Sc₂B₃C in Imm2, No. 44 | HSE06 | computed energy gap: 0.00 eV
Zr₂Cu in C2/m, No. 12 | optPBE-vdW | computed energy gap: 0.00 eV; vs measured: Zr2Cu (I4/mmm): band gap 0 eV (a metal, no gap)
W₅Nb in P3̄m1, No. 164 | PBEsol | computed energy gap: 0.00 eV
Pt₃Mg₂Si in R3̄m, No. 166 | HSE06 | computed energy gap: 0.00 eV